- hydrogenated amorphous silicon carbonitride (SiCN:H) with 39% H (modelled as Si36N22C28H54), reaction Si-N + H2S → Si-SH + H-N of one molecule with one Si-N bond, at one 1.79 Å bond picked for a low product, with the attacked Si bonded to 4 N, and the leaving N to 3 Si at angles of 112° and 127° to the bond: r2SCAN+rVV10 (remark: not checked against measurements; the glass is a bond-switching model) relative energy ΔE of the reactant complex (free gas + empty glass = 0) -0.42 eV
- organosilicate glass (SiCOH) with two methyl groups to three Si (modelled as Si27C18O45H54), reaction Si-CH3 + CH3OH → Si-OCH3 + CH4 of one molecule with one Si-CH3 bond, at one 1.85 Å bond picked as typical, with the attacked Si bonded to 3 O and 1 C, and the leaving C to 3 H and 1 Si at angles of 111°, 111° and 111° to the bond: rev-vdW-DF2 on r2SCAN+rVV10 geometries (remark: not checked against measurements; the glass is a bond-switching model) relative energy ΔE of the reactant complex (free gas + empty glass = 0) -0.34 eV